ordered Mg₂.₅Zn₀.₅Ag (space group Pbam), gallium replacing zinc, site fraction 1/4 | r2SCAN+D3(BJ)-ATM | average DOS within approximately ±0.4 eV of the Fermi level: 0.273 states/eV per atom
CaMn₂NAs (space group Cmcm), neutral calcium interstitial, 30-atom supercell, referenced to the pure elements | DFT-PBEsol | E_form: 5.01 eV
magnesium cobalt fluoride (MgCoF₄) (space group Cmmm), subjected to +1% equibiaxial strain parallel to (001), a {001} plane of the underlying tetragonal lattice | HISS | calculated electronic gap between occupied and empty levels: 6.606 eV | max. atomic spin moment m_s: 2.669 μB
intermetallic NbAu₂ (space group P6/mmm), hafnium replacing niobium, site fraction 1/9 | DFT (LDA) | average DOS within approximately ±0.4 eV of the Fermi level: 0.364 states/eV per atom